Computed values

3C-SiC in F-43m, Pt on C's site, charge +2, no free-carrier scattering, 1e20 defects/cm³, 300 K, relaxation-time approximation / HSE06 (partly with r2SCAN force constants) + T-matrix and Boltzmann transport (remark: the same calculation in r2SCAN missed its lab check on dopants that give free carriers; the defect's scattering is probably a little low; from a small supercell, whose images affect the defect strongly) / frequency at which the cumulative κ<sub>L</sub> reaches 50% of its total 5.8 THz / phonon mean free path at 50% cumulative thermal conductivity 160 nm